rhombohedral HfZnP [R-3m, No. 166] was studied in r²SCAN+rVV10, where its average volume per atom equals 17.3 A^3/atom.